Computed values

ZnBaSi [P6_3/mmc, hexagonal] by PBE -> calculated bandgap energy 0.00 eV
Cu2Tl2GeS4 [Ccce, orthorhombic] by HSE06+D3 -> calculated bandgap energy 1.54 eV
Tl2Zr3N2 [P6_3mc, hexagonal] by r2SCAN+rVV10 -> calculated bandgap energy 0.00 eV
Th2CTeSe [P3m1] by r2SCAN+D4 -> calculated bandgap energy 0.14 eV
CuKrBr [P4/nmm, tetragonal] by DD-r2SCANH with spin-orbit coupling -> calculated bandgap energy 4.90 eV
Cu2CaS2 [P-3m1, trigonal] by HSE06 -> calculated bandgap energy 2.42 eV
MgSr2Br6 [P2_1/c, monoclinic] by r2SCAN -> calculated bandgap energy 5.15 eV
Cd2Ta2O7 [Fd-3m] by HSE06 -> calculated bandgap energy 3.66 eV; vs lab value: band gap 3.35 eV
K6PCl3 [R3] by HSE06 -> calculated bandgap energy 1.02 eV
NbTa2Cl7 [I4/m, tetragonal] by HSE06 -> calculated bandgap energy 1.35 eV
ThCs2I6 [P-3m1, trigonal] by HSE06 -> calculated bandgap energy 3.86 eV
AlGaSeS2 [P-3m1, trigonal] by HSE06 -> calculated bandgap energy 2.47 eV
scheelite-type cesium perrhenate by DD-r2SCANH with spin-orbit coupling -> calculated bandgap energy 8.16 eV
SnInF3 [R-3, rhombohedral] by HSE06 -> calculated bandgap energy 2.72 eV
GaYGeO5 [Pbam, orthorhombic] by r2SCAN -> calculated bandgap energy 4.24 eV
YO(OH) [P21/m] by HSE06 -> calculated bandgap energy 5.78 eV
CsKMg2F6 [P4/mmm] by HSE06 -> calculated bandgap energy 9.22 eV
α-hafnium nitride iodide by DD-r2SCANH with spin-orbit coupling -> calculated bandgap energy 3.07 eV
KNaCo2O4 [I-4] by r2SCAN+U -> calculated bandgap energy 1.20 eV
TaZrGaO6 [P4_2nm, tetragonal] by PBE+D3 -> calculated bandgap energy 2.52 eV
HgCs2O2 [I4/mmm, tetragonal] by DD-r2SCANH with spin-orbit coupling -> calculated bandgap energy 4.82 eV
KHF2 (potassium bifluoride) [Pa-3, cubic] by HSE06 -> calculated bandgap energy 9.16 eV
LuUSi [P4/nmm] by r2SCAN -> calculated bandgap energy 0.00 eV
CaNaP [F-43m, cubic] by r2SCAN+rVV10 -> calculated bandgap energy 2.16 eV
Ru2Ni6Pa2P [Amm2, orthorhombic] by r2SCAN -> calculated bandgap energy 0.00 eV
magnesium aluminate spinel by evGW0 -> calculated bandgap energy 9.07 eV
BeTlNaF4 [I-4, tetragonal] by r2SCAN -> calculated bandgap energy 5.39 eV
Fe2CsP2 [I4/mmm, tetragonal], treated as non-magnetic by PBE -> calculated bandgap energy 0.00 eV
Cu3Sr2LiSe4 [P2_1/m, monoclinic] by r2SCAN+rVV10 -> calculated bandgap energy 1.17 eV
CuKRbP [Pbcm, orthorhombic] by r2SCAN+rVV10 -> calculated bandgap energy 1.35 eV
CuPtPd [C2/m, monoclinic] by r2SCAN -> calculated bandgap energy 0.00 eV
AlNa3Rb2O4 [C2, monoclinic] by r2SCAN -> calculated bandgap energy 3.21 eV